Relaxed structures from a DFT study of Nb on Ta's site at the ⟨100⟩ edge dislocation in Ta (Im-3m)

They can include metastable forms and reference structures, such as a clean host or a free molecule. Learned potentials proposed many of the starting structures, and made any amorphous part.

The defect in the dipole's cell (NbTa407), relaxed in PBEsol with the first 198 atoms held:
408
Lattice="28.0768 0 0 0.112 27.8346 2.3206 0 0 9.2825" pbc="T T T"
Ta 1.74 1.215 2.318
Ta 12.309 1.242 2.318
Ta 5.327 1.472 2.318
Ta 8.729 1.502 2.318
Ta 17.715 3.101 2.318
Ta 21.093 3.052 2.319
Ta 24.468 3.122 2.318
Ta 14.313 3.249 2.318
Ta 27.883 3.274 2.318
Ta 3.347 3.497 2.319
Ta 10.697 3.538 2.317
Ta 7.019 3.828 2.317
Ta 16.106 5.436 2.319
Ta 19.435 5.353 2.319
Ta 22.764 5.365 2.319
Ta 26.097 5.458 2.318
Ta 1.37 5.593 2.318
Ta 12.763 5.572 2.317
Ta 4.778 5.749 2.321
Ta 9.258 5.774 2.313
Ta 17.836 7.697 2.318
Ta 21.106 7.659 2.319
Ta 24.381 7.711 2.319
Ta 14.589 7.81 2.318
Ta 27.636 7.831 2.318
Ta 2.739 8.019 2.319
Ta 11.427 8.005 2.315
Ta 5.71 8.284 2.317
Ta 8.484 8.375 2.315
Ta 0.963 10.323 2.319
Ta 13.211 10.316 2.317
Ta 4.005 10.595 2.318
Ta 10.188 10.617 2.316
Ta 7.082 10.804 2.316
Ta 5.515 13.109 2.318
Ta 8.672 13.114 2.316
Ta 3.933 15.4 2.317
Ta 10.266 15.406 2.318
Ta 7.101 15.495 2.317
Ta 5.497 17.825 2.317
Ta 8.721 17.83 2.318
Ta 7.118 20.176 2.318
Ta 5.461 22.47 2.318
Ta 8.789 22.482 2.318
Ta 3.756 24.713 2.319
Ta 10.51 24.734 2.319
Ta 7.131 24.783 2.318
Ta 1.984 26.882 2.318
Ta 12.273 26.921 2.318
Ta 5.442 27.041 2.318
Ta 8.841 27.06 2.318
Ta 14.161 1.058 4.639
Ta 28.016 1.079 4.639
Ta 3.553 1.359 4.638
Ta 10.469 1.425 4.638
Ta 7.043 1.525 4.638
Ta 19.401 3.06 4.639
Ta 22.783 3.075 4.639
Ta 16.023 3.164 4.639
Ta 26.164 3.188 4.639
Ta 1.551 3.376 4.639
Ta 12.562 3.352 4.638
Ta 5.207 3.688 4.639
Ta 8.789 3.801 4.638
Ta 21.1 5.344 4.639
Ta 17.769 5.387 4.64
Ta 24.431 5.407 4.639
Ta 14.436 5.5 4.639
Ta 27.765 5.52 4.638
Ta 11.097 5.629 4.637
Ta 3.053 5.663 4.64
Ta 6.778 5.936 4.645
Ta 16.206 7.748 4.639
Ta 19.47 7.666 4.639
Ta 22.744 7.674 4.64
Ta 26.014 7.767 4.639
Ta 1.161 7.909 4.639
Ta 12.992 7.902 4.637
Ta 4.266 8.111 4.638
Ta 9.918 8.076 4.635
Ta 7.119 8.6 4.637
Ta 2.487 10.444 4.639
Ta 11.692 10.442 4.636
Ta 5.509 10.768 4.638
Ta 8.679 10.779 4.637
Ta 3.943 13.016 4.638
Ta 10.246 13.026 4.637
Ta 7.096 13.143 4.637
Ta 5.514 15.464 4.637
Ta 8.687 15.472 4.638
Ta 7.109 17.841 4.638
Ta 5.48 20.161 4.638
Ta 8.754 20.169 4.639
Ta 7.124 22.491 4.639
Ta 5.441 24.76 4.639
Ta 8.823 24.775 4.639
Ta 3.726 26.98 4.638
Ta 10.546 27.007 4.639
Ta 7.143 27.07 4.639
Ta 1.74 1.215 6.959
Ta 12.309 1.242 6.959
Ta 5.327 1.472 6.959
Ta 8.729 1.501 6.959
Ta 17.715 3.101 6.96
Ta 21.093 3.052 6.96
Ta 24.468 3.122 6.959
Ta 14.313 3.249 6.96
Ta 27.883 3.274 6.959
Ta 3.347 3.497 6.96
Ta 10.697 3.538 6.958
Ta 7.019 3.828 6.959
Ta 16.106 5.436 6.96
Ta 19.435 5.353 6.96
Ta 22.764 5.365 6.96
Ta 26.097 5.458 6.959
Ta 1.37 5.593 6.959
Ta 12.763 5.572 6.958
Ta 4.778 5.749 6.962
Ta 9.258 5.774 6.954
Ta 17.836 7.697 6.96
Ta 21.106 7.659 6.961
Ta 24.381 7.711 6.96
Ta 14.589 7.81 6.959
Ta 27.636 7.831 6.959
Ta 2.739 8.019 6.96
Ta 11.427 8.005 6.956
Ta 5.71 8.284 6.958
Ta 8.484 8.375 6.956
Ta 0.963 10.323 6.96
Ta 13.211 10.316 6.958
Ta 4.005 10.595 6.959
Ta 10.188 10.617 6.957
Ta 7.082 10.804 6.958
Ta 5.515 13.109 6.959
Ta 8.672 13.114 6.957
Ta 3.933 15.4 6.958
Ta 10.266 15.406 6.959
Ta 7.101 15.495 6.958
Ta 5.497 17.825 6.958
Ta 8.721 17.83 6.959
Ta 7.118 20.176 6.959
Ta 5.461 22.47 6.96
Ta 8.789 22.482 6.959
Ta 3.756 24.713 6.96
Ta 10.51 24.734 6.96
Ta 7.131 24.783 6.959
Ta 1.984 26.882 6.959
Ta 12.273 26.921 6.959
Ta 5.442 27.041 6.959
Ta 8.841 27.06 6.96
Ta 14.162 1.058 9.28
Ta 28.016 1.079 9.28
Ta 3.553 1.359 9.279
Ta 10.469 1.425 9.279
Ta 7.043 1.525 9.279
Ta 19.401 3.06 9.28
Ta 22.783 3.075 9.28
Ta 16.023 3.164 9.28
Ta 26.164 3.188 9.28
Ta 1.551 3.376 9.28
Ta 12.562 3.352 9.279
Ta 5.206 3.688 9.28
Ta 8.789 3.801 9.279
Ta 21.1 5.343 9.28
Ta 17.769 5.387 9.281
Ta 24.431 5.407 9.279
Ta 14.436 5.5 9.28
Ta 27.765 5.52 9.279
Ta 11.097 5.629 9.277
Ta 3.053 5.663 9.281
Ta 6.778 5.936 9.285
Ta 16.206 7.748 9.28
Ta 19.47 7.666 9.28
Ta 22.744 7.674 9.281
Ta 26.014 7.767 9.28
Ta 1.161 7.909 9.28
Ta 12.992 7.902 9.277
Ta 4.266 8.111 9.279
Ta 9.918 8.076 9.276
Ta 7.119 8.6 9.277
Ta 2.487 10.444 9.28
Ta 11.692 10.442 9.277
Ta 5.509 10.768 9.279
Ta 8.679 10.779 9.277
Ta 3.943 13.016 9.279
Ta 10.246 13.026 9.278
Ta 7.096 13.143 9.278
Ta 5.514 15.464 9.278
Ta 8.687 15.472 9.279
Ta 7.109 17.841 9.278
Ta 5.48 20.161 9.279
Ta 8.754 20.169 9.28
Ta 7.125 22.491 9.279
Ta 5.441 24.76 9.28
Ta 8.823 24.775 9.28
Ta 3.726 26.98 9.279
Ta 10.546 27.007 9.279
Ta 7.143 27.07 9.279
Ta 19.383 0.774 2.318
Ta 22.782 0.793 2.319
Ta 15.951 0.912 2.319
Ta 26.24 0.954 2.319
Ta 19.504 10.005 2.319
Ta 22.727 10.011 2.32
Ta 16.317 10.116 2.317
Ta 25.921 10.128 2.32
Ta 21.124 12.342 2.32
Ta 17.959 12.428 2.319
Ta 24.291 12.437 2.32
Ta 14.852 12.635 2.318
Ta 27.402 12.642 2.319
Ta 2.403 12.882 2.318
Ta 11.787 12.89 2.317
Ta 19.552 14.721 2.32
Ta 22.71 14.729 2.318
Ta 16.437 14.941 2.319
Ta 25.817 14.956 2.318
Ta 0.819 15.193 2.318
Ta 13.372 15.196 2.319
Ta 21.144 17.028 2.323
Ta 18.031 17.211 2.32
Ta 24.215 17.246 2.315
Ta 15.008 17.516 2.321
Ta 27.259 17.511 2.319
Ta 2.303 17.706 2.317
Ta 11.906 17.717 2.32
Ta 19.725 19.438 2.319
Ta 22.507 19.559 2.306
Ta 16.79 19.828 2.325
Ta 25.486 19.817 2.32
Ta 0.59 20.002 2.319
Ta 13.633 20.025 2.32
Ta 3.844 20.123 2.318
Ta 10.388 20.138 2.318
Ta 18.977 22.048 2.315
Ta 23.456 22.084 2.318
Ta 26.857 22.241 2.319
Ta 15.46 22.264 2.321
Ta 2.128 22.376 2.319
Ta 12.118 22.4 2.318
Ta 21.21 24.004 2.318
Ta 17.535 24.29 2.318
Ta 24.883 24.34 2.318
Ta 0.343 24.56 2.319
Ta 13.912 24.587 2.319
Ta 19.496 26.329 2.318
Ta 22.898 26.362 2.319
Ta 15.92 26.589 2.319
Ta 26.487 26.62 2.319
Ta 17.679 0.827 4.64
Ta 21.081 0.764 4.64
Ta 24.498 0.855 4.64
Ta 17.903 10.045 4.639
Ta 21.116 9.994 4.641
Ta 24.33 10.057 4.641
Ta 14.75 10.207 4.638
Ta 27.494 10.217 4.64
Ta 19.538 12.362 4.641
Ta 22.71 12.372 4.641
Ta 16.396 12.519 4.639
Ta 25.856 12.528 4.64
Ta 0.866 12.76 4.639
Ta 13.315 12.757 4.638
Ta 21.129 14.693 4.641
Ta 17.979 14.807 4.641
Ta 24.28 14.822 4.64
Ta 14.909 15.075 4.64
Ta 27.355 15.075 4.639
Ta 2.366 15.308 4.638
Ta 11.828 15.314 4.639
Ta 19.544 17.057 4.641
Ta 22.714 17.072 4.64
Ta 16.529 17.391 4.642
Ta 25.732 17.394 4.638
Ta 0.728 17.617 4.638
Ta 13.472 17.626 4.64
Ta 3.894 17.778 4.637
Ta 10.321 17.789 4.639
Ta 21.102 19.244 4.641
Ta 23.947 19.725 4.639
Ta 18.306 19.753 4.643
Ta 15.23 19.932 4.641
Ta 27.063 19.924 4.638
Ta 2.211 20.066 4.639
Ta 12.018 20.087 4.638
Ta 21.456 21.904 4.634
Ta 17.134 22.205 4.641
Ta 25.174 22.169 4.638
Ta 0.461 22.314 4.639
Ta 13.789 22.336 4.639
Ta 3.794 22.427 4.639
Ta 10.455 22.449 4.638
Ta 19.437 24.03 4.64
Ta 23.022 24.149 4.639
Ta 15.668 24.481 4.64
Ta 26.675 24.458 4.639
Ta 2.062 24.646 4.639
Ta 12.202 24.671 4.639
Ta 21.181 26.308 4.639
Ta 17.758 26.406 4.639
Ta 24.673 26.477 4.639
Ta 0.209 26.756 4.638
Ta 14.065 26.775 4.639
Ta 19.383 0.774 6.96
Ta 22.782 0.794 6.96
Ta 15.952 0.912 6.96
Ta 26.24 0.954 6.96
Ta 19.504 10.005 6.961
Ta 22.727 10.011 6.962
Ta 16.317 10.116 6.959
Ta 25.921 10.128 6.961
Ta 21.124 12.342 6.962
Ta 17.959 12.428 6.961
Ta 24.291 12.437 6.962
Ta 14.852 12.636 6.959
Ta 27.402 12.642 6.96
Ta 2.404 12.882 6.959
Ta 11.786 12.89 6.958
Ta 19.552 14.721 6.962
Ta 22.71 14.729 6.961
Ta 16.437 14.941 6.962
Ta 25.817 14.956 6.961
Ta 0.819 15.193 6.959
Ta 13.372 15.196 6.96
Ta 21.144 17.028 6.958
Ta 18.031 17.212 6.963
Ta 24.215 17.246 6.963
Ta 15.008 17.516 6.961
Ta 27.259 17.511 6.958
Ta 2.303 17.706 6.958
Ta 11.906 17.717 6.96
Ta 19.726 19.439 6.966
Ta 22.507 19.559 6.975
Ta 16.79 19.828 6.96
Ta 25.486 19.817 6.957
Ta 0.59 20.002 6.959
Ta 13.633 20.025 6.959
Ta 3.844 20.123 6.959
Ta 10.388 20.138 6.959
Ta 18.976 22.049 6.974
Ta 23.457 22.084 6.954
Ta 26.857 22.241 6.959
Ta 15.46 22.264 6.96
Ta 2.128 22.376 6.96
Ta 12.118 22.4 6.959
Ta 21.211 24.004 6.961
Ta 17.534 24.29 6.961
Ta 24.883 24.34 6.959
Ta 0.343 24.56 6.959
Ta 13.912 24.587 6.959
Ta 19.496 26.33 6.961
Ta 22.898 26.362 6.96
Ta 15.919 26.59 6.96
Ta 26.487 26.62 6.959
Ta 17.679 0.827 9.28
Ta 21.081 0.764 9.28
Ta 24.498 0.855 9.281
Ta 17.903 10.046 9.28
Ta 21.115 9.995 9.282
Ta 24.33 10.057 9.282
Ta 14.75 10.207 9.28
Ta 27.494 10.217 9.281
Ta 19.538 12.365 9.282
Ta 22.71 12.374 9.282
Ta 16.396 12.519 9.28
Ta 25.856 12.529 9.281
Ta 0.866 12.76 9.28
Ta 13.315 12.757 9.28
Ta 21.129 14.699 9.282
Ta 17.982 14.811 9.282
Ta 24.276 14.827 9.281
Ta 14.908 15.074 9.281
Ta 27.356 15.075 9.28
Ta 2.366 15.308 9.279
Ta 11.828 15.315 9.28
Ta 19.547 17.069 9.282
Ta 22.704 17.088 9.281
Ta 16.525 17.387 9.283
Ta 25.737 17.389 9.279
Ta 0.73 17.617 9.279
Ta 13.471 17.627 9.281
Ta 3.894 17.778 9.278
Ta 10.321 17.789 9.28
Nb 21.075 19.256 9.283
Ta 23.973 19.722 9.28
Ta 18.276 19.753 9.283
Ta 15.227 19.932 9.282
Ta 27.064 19.926 9.28
Ta 2.21 20.067 9.28
Ta 12.018 20.087 9.28
Ta 21.508 21.893 9.273
Ta 17.124 22.208 9.283
Ta 25.172 22.172 9.279
Ta 0.462 22.315 9.281
Ta 13.787 22.336 9.28
Ta 3.793 22.427 9.28
Ta 10.455 22.449 9.279
Ta 19.448 24.022 9.281
Ta 23.028 24.155 9.28
Ta 15.661 24.484 9.281
Ta 26.675 24.459 9.28
Ta 2.061 24.646 9.28
Ta 12.203 24.671 9.28
Ta 21.181 26.309 9.28
Ta 17.759 26.404 9.281
Ta 24.676 26.479 9.281
Ta 0.208 26.757 9.279
Ta 14.063 26.777 9.28

The defect in the dipole's cell (NbTa407), relaxed in PBEsol with the first 194 atoms held:
408
Lattice="28.0768 0 0 0.112 27.8346 2.3206 0 0 9.2825" pbc="T T T"
Ta 19.383 0.775 2.318
Ta 22.782 0.793 2.319
Ta 15.951 0.914 2.319
Ta 26.24 0.953 2.319
Ta 17.715 3.101 2.318
Ta 21.093 3.052 2.319
Ta 24.468 3.122 2.318
Ta 14.313 3.249 2.318
Ta 27.883 3.274 2.318
Ta 3.347 3.497 2.319
Ta 10.697 3.538 2.317
Ta 7.019 3.828 2.317
Ta 16.106 5.436 2.319
Ta 19.435 5.353 2.319
Ta 22.764 5.365 2.319
Ta 26.097 5.458 2.318
Ta 1.37 5.593 2.318
Ta 12.763 5.572 2.317
Ta 4.778 5.749 2.321
Ta 9.258 5.774 2.313
Ta 17.836 7.697 2.318
Ta 21.106 7.659 2.319
Ta 24.381 7.711 2.319
Ta 14.589 7.81 2.318
Ta 27.636 7.831 2.318
Ta 2.739 8.019 2.319
Ta 11.427 8.005 2.315
Ta 5.71 8.284 2.317
Ta 8.484 8.375 2.315
Ta 19.503 10.005 2.319
Ta 22.727 10.01 2.32
Ta 16.317 10.117 2.317
Ta 25.921 10.127 2.32
Ta 0.963 10.323 2.319
Ta 13.211 10.316 2.317
Ta 21.123 12.34 2.32
Ta 17.958 12.429 2.319
Ta 24.292 12.435 2.32
Ta 19.552 14.721 2.321
Ta 22.71 14.726 2.319
Ta 21.143 17.031 2.32
Ta 19.74 19.46 2.322
Ta 22.514 19.551 2.32
Ta 18.967 22.061 2.325
Ta 23.446 22.086 2.318
Ta 21.206 24.007 2.319
Ta 19.495 26.333 2.319
Ta 22.897 26.362 2.319
Ta 17.678 0.828 4.639
Ta 21.081 0.765 4.639
Ta 24.498 0.855 4.64
Ta 19.401 3.06 4.639
Ta 22.783 3.075 4.639
Ta 16.023 3.164 4.639
Ta 26.164 3.188 4.639
Ta 1.551 3.376 4.639
Ta 12.562 3.352 4.638
Ta 5.207 3.688 4.639
Ta 8.789 3.801 4.638
Ta 21.1 5.344 4.639
Ta 17.769 5.387 4.64
Ta 24.431 5.407 4.639
Ta 14.436 5.5 4.639
Ta 27.765 5.52 4.638
Ta 11.097 5.629 4.637
Ta 3.053 5.663 4.64
Ta 6.778 5.936 4.645
Ta 16.206 7.748 4.639
Ta 19.47 7.666 4.639
Ta 22.744 7.674 4.64
Ta 26.014 7.767 4.639
Ta 1.161 7.909 4.639
Ta 12.992 7.902 4.637
Ta 4.266 8.111 4.638
Ta 9.918 8.076 4.635
Ta 7.119 8.6 4.637
Ta 17.903 10.046 4.639
Ta 21.115 9.994 4.641
Ta 24.33 10.056 4.641
Ta 14.75 10.207 4.638
Ta 27.495 10.216 4.64
Ta 19.537 12.363 4.64
Ta 22.71 12.371 4.641
Ta 16.396 12.52 4.639
Ta 25.858 12.526 4.64
Ta 21.129 14.691 4.641
Ta 17.979 14.809 4.641
Ta 24.281 14.818 4.64
Ta 19.545 17.056 4.641
Ta 22.715 17.067 4.64
Ta 21.105 19.235 4.641
Ta 21.446 21.899 4.638
Ta 19.435 24.034 4.64
Ta 23.018 24.146 4.639
Ta 21.181 26.31 4.64
Ta 17.755 26.41 4.64
Ta 24.671 26.476 4.64
Ta 19.383 0.775 6.96
Ta 22.782 0.793 6.96
Ta 15.951 0.914 6.96
Ta 26.24 0.953 6.96
Ta 17.715 3.101 6.96
Ta 21.093 3.052 6.96
Ta 24.468 3.122 6.959
Ta 14.313 3.249 6.96
Ta 27.883 3.274 6.959
Ta 3.347 3.497 6.96
Ta 10.697 3.538 6.958
Ta 7.019 3.828 6.959
Ta 16.106 5.436 6.96
Ta 19.435 5.353 6.96
Ta 22.764 5.365 6.96
Ta 26.097 5.458 6.959
Ta 1.37 5.593 6.959
Ta 12.763 5.572 6.958
Ta 4.778 5.749 6.962
Ta 9.258 5.774 6.954
Ta 17.836 7.697 6.96
Ta 21.106 7.659 6.961
Ta 24.381 7.711 6.96
Ta 14.589 7.81 6.959
Ta 27.636 7.831 6.959
Ta 2.739 8.019 6.96
Ta 11.427 8.005 6.956
Ta 5.71 8.284 6.958
Ta 8.484 8.375 6.956
Ta 19.503 10.005 6.96
Ta 22.727 10.01 6.962
Ta 16.317 10.117 6.959
Ta 25.921 10.127 6.961
Ta 0.963 10.323 6.96
Ta 13.211 10.316 6.958
Ta 21.123 12.34 6.962
Ta 17.958 12.429 6.96
Ta 24.292 12.435 6.961
Ta 19.552 14.721 6.962
Ta 22.71 14.726 6.961
Ta 21.143 17.031 6.961
Ta 19.741 19.461 6.963
Ta 22.515 19.551 6.961
Ta 18.966 22.062 6.966
Ta 23.446 22.086 6.959
Ta 21.206 24.007 6.961
Ta 19.495 26.333 6.96
Ta 22.897 26.362 6.96
Ta 17.678 0.828 9.28
Ta 21.081 0.765 9.28
Ta 24.498 0.855 9.281
Ta 19.401 3.06 9.28
Ta 22.783 3.075 9.28
Ta 16.023 3.164 9.28
Ta 26.164 3.188 9.28
Ta 1.551 3.376 9.28
Ta 12.562 3.352 9.279
Ta 5.206 3.688 9.28
Ta 8.789 3.801 9.279
Ta 21.1 5.343 9.28
Ta 17.769 5.387 9.281
Ta 24.431 5.407 9.279
Ta 14.436 5.5 9.28
Ta 27.765 5.52 9.279
Ta 11.097 5.629 9.277
Ta 3.053 5.663 9.281
Ta 6.778 5.936 9.285
Ta 16.206 7.748 9.28
Ta 19.47 7.666 9.28
Ta 22.744 7.674 9.281
Ta 26.014 7.767 9.28
Ta 1.161 7.909 9.28
Ta 12.992 7.902 9.277
Ta 4.266 8.111 9.279
Ta 9.918 8.076 9.276
Ta 7.119 8.6 9.277
Ta 17.903 10.046 9.279
Ta 21.115 9.994 9.281
Ta 24.33 10.056 9.282
Ta 14.75 10.207 9.279
Ta 27.495 10.216 9.28
Ta 19.537 12.363 9.281
Ta 22.71 12.371 9.282
Ta 16.395 12.52 9.279
Ta 25.858 12.526 9.28
Ta 21.129 14.691 9.282
Ta 17.979 14.809 9.282
Ta 24.282 14.818 9.281
Ta 19.545 17.056 9.282
Ta 22.715 17.067 9.281
Ta 21.105 19.235 9.282
Ta 21.447 21.899 9.277
Ta 19.435 24.034 9.281
Ta 23.018 24.146 9.28
Ta 21.181 26.31 9.28
Ta 17.755 26.41 9.281
Ta 24.671 26.476 9.281
Ta 1.739 1.215 2.318
Ta 12.309 1.243 2.318
Ta 5.328 1.472 2.318
Ta 8.729 1.501 2.318
Ta 4.004 10.595 2.318
Ta 10.188 10.617 2.316
Ta 7.081 10.803 2.317
Ta 14.852 12.637 2.318
Ta 27.404 12.641 2.319
Ta 2.404 12.882 2.318
Ta 11.787 12.891 2.317
Ta 5.514 13.108 2.317
Ta 8.672 13.113 2.316
Ta 16.438 14.945 2.319
Ta 25.821 14.953 2.319
Ta 0.82 15.194 2.318
Ta 13.373 15.198 2.318
Ta 3.932 15.399 2.317
Ta 10.266 15.406 2.318
Ta 7.101 15.495 2.317
Ta 18.036 17.218 2.32
Ta 24.22 17.239 2.319
Ta 15.013 17.519 2.32
Ta 27.262 17.511 2.319
Ta 2.304 17.708 2.317
Ta 11.907 17.719 2.319
Ta 5.494 17.824 2.316
Ta 8.724 17.829 2.317
Ta 16.797 19.83 2.322
Ta 25.485 19.815 2.319
Ta 0.589 20.003 2.319
Ta 13.635 20.025 2.319
Ta 3.848 20.124 2.318
Ta 10.384 20.137 2.318
Ta 7.118 20.175 2.317
Ta 26.855 22.241 2.319
Ta 15.46 22.263 2.32
Ta 2.129 22.376 2.32
Ta 12.116 22.398 2.318
Ta 5.458 22.47 2.318
Ta 8.791 22.481 2.317
Ta 17.527 24.297 2.319
Ta 24.877 24.337 2.318
Ta 0.342 24.56 2.319
Ta 13.911 24.586 2.318
Ta 3.757 24.713 2.319
Ta 10.509 24.734 2.318
Ta 7.132 24.783 2.318
Ta 15.915 26.592 2.319
Ta 26.485 26.619 2.319
Ta 1.984 26.881 2.318
Ta 12.274 26.921 2.318
Ta 5.442 27.043 2.318
Ta 8.841 27.061 2.319
Ta 14.161 1.058 4.639
Ta 28.016 1.078 4.639
Ta 3.553 1.359 4.639
Ta 10.47 1.425 4.638
Ta 7.043 1.525 4.638
Ta 2.487 10.444 4.64
Ta 11.692 10.442 4.637
Ta 5.509 10.769 4.639
Ta 8.679 10.779 4.637
Ta 0.867 12.76 4.639
Ta 13.315 12.758 4.638
Ta 3.943 13.017 4.639
Ta 10.246 13.026 4.637
Ta 7.096 13.144 4.637
Ta 14.909 15.077 4.639
Ta 27.358 15.074 4.639
Ta 2.367 15.309 4.639
Ta 11.829 15.316 4.639
Ta 5.513 15.461 4.637
Ta 8.689 15.469 4.638
Ta 16.532 17.393 4.641
Ta 25.737 17.39 4.639
Ta 0.729 17.619 4.639
Ta 13.474 17.628 4.64
Ta 3.896 17.78 4.638
Ta 7.109 17.829 4.627
Ta 10.32 17.79 4.641
Ta 23.958 19.724 4.639
Ta 18.307 19.759 4.643
Ta 15.233 19.934 4.642
Ta 27.062 19.925 4.639
Ta 2.21 20.068 4.637
Ta 12.018 20.086 4.637
Ta 5.486 20.16 4.644
Ta 8.748 20.168 4.645
Ta 17.128 22.207 4.641
Ta 25.171 22.172 4.639
Ta 0.46 22.314 4.64
Ta 13.788 22.334 4.639
Ta 3.796 22.426 4.641
Ta 10.453 22.447 4.639
Ta 7.125 22.502 4.628
Ta 15.662 24.483 4.64
Ta 26.673 24.458 4.639
Ta 2.061 24.646 4.639
Ta 12.201 24.67 4.639
Ta 5.44 24.762 4.64
Ta 8.826 24.777 4.64
Ta 0.208 26.755 4.639
Ta 14.062 26.776 4.639
Ta 3.726 26.98 4.638
Ta 10.546 27.007 4.639
Ta 7.143 27.069 4.638
Ta 1.739 1.215 6.959
Ta 12.309 1.243 6.959
Ta 5.328 1.472 6.959
Ta 8.729 1.501 6.959
Ta 4.004 10.596 6.96
Ta 10.188 10.617 6.957
Ta 7.081 10.804 6.958
Ta 14.851 12.637 6.959
Ta 27.404 12.641 6.96
Ta 2.404 12.882 6.959
Ta 11.787 12.891 6.958
Ta 5.515 13.109 6.959
Ta 8.672 13.115 6.957
Ta 16.438 14.945 6.961
Ta 25.82 14.953 6.96
Ta 0.82 15.194 6.96
Ta 13.373 15.198 6.96
Ta 3.934 15.402 6.958
Ta 10.265 15.409 6.959
Ta 7.101 15.497 6.958
Ta 18.036 17.218 6.961
Ta 24.22 17.239 6.96
Ta 15.014 17.519 6.961
Ta 27.26 17.511 6.96
Ta 2.301 17.706 6.958
Ta 11.909 17.717 6.96
Ta 5.501 17.831 6.958
Ta 8.716 17.836 6.959
Ta 16.797 19.83 6.963
Ta 25.486 19.816 6.96
Ta 0.589 20.003 6.96
Ta 13.635 20.025 6.961
Ta 3.83 20.123 6.959
Ta 10.402 20.137 6.959
Nb 7.118 20.174 6.958
Ta 26.854 22.241 6.96
Ta 15.461 22.263 6.961
Ta 2.127 22.379 6.961
Ta 12.119 22.401 6.959
Ta 5.467 22.461 6.96
Ta 8.784 22.474 6.959
Ta 17.526 24.297 6.96
Ta 24.877 24.337 6.959
Ta 0.341 24.56 6.96
Ta 13.912 24.586 6.959
Ta 3.758 24.71 6.96
Ta 10.508 24.731 6.96
Ta 7.132 24.779 6.959
Ta 15.915 26.592 6.96
Ta 26.484 26.619 6.96
Ta 1.984 26.881 6.959
Ta 12.274 26.92 6.959
Ta 5.442 27.04 6.959
Ta 8.841 27.059 6.96
Ta 14.162 1.058 9.28
Ta 28.016 1.079 9.281
Ta 3.553 1.359 9.28
Ta 10.47 1.425 9.279
Ta 7.043 1.526 9.28
Ta 2.487 10.444 9.281
Ta 11.692 10.442 9.278
Ta 5.509 10.769 9.279
Ta 8.679 10.779 9.278
Ta 0.867 12.76 9.28
Ta 13.315 12.758 9.279
Ta 3.942 13.016 9.28
Ta 10.246 13.026 9.278
Ta 7.096 13.144 9.279
Ta 14.909 15.077 9.28
Ta 27.358 15.074 9.281
Ta 2.367 15.31 9.279
Ta 11.829 15.316 9.28
Ta 5.513 15.461 9.278
Ta 8.689 15.469 9.278
Ta 16.532 17.393 9.283
Ta 25.737 17.39 9.28
Ta 0.729 17.619 9.28
Ta 13.475 17.628 9.281
Ta 3.896 17.78 9.276
Ta 7.109 17.829 9.288
Ta 10.32 17.791 9.278
Ta 23.958 19.724 9.281
Ta 18.307 19.759 9.283
Ta 15.233 19.934 9.283
Ta 27.062 19.925 9.281
Ta 2.21 20.068 9.282
Ta 12.019 20.086 9.282
Ta 5.485 20.16 9.272
Ta 8.749 20.168 9.272
Ta 17.128 22.207 9.283
Ta 25.171 22.172 9.28
Ta 0.46 22.314 9.281
Ta 13.788 22.334 9.281
Ta 3.796 22.425 9.279
Ta 10.453 22.447 9.278
Ta 7.125 22.502 9.29
Ta 15.662 24.483 9.281
Ta 26.673 24.458 9.28
Ta 2.062 24.646 9.28
Ta 12.201 24.67 9.28
Ta 5.44 24.762 9.279
Ta 8.825 24.777 9.279
Ta 0.208 26.755 9.28
Ta 14.062 26.776 9.28
Ta 3.726 26.98 9.279
Ta 10.546 27.007 9.28
Ta 7.143 27.069 9.281
